DFT results

Ti₃ZnCo₂ (#123) was studied in HSE06, where its calculated band-gap energy equals 0.00 eV.

GeTiN₂O (#107) (keeping the HfTiN₂O lattice) was studied in r²SCAN+rVV10, where its calculated band-gap energy equals 0.00 eV.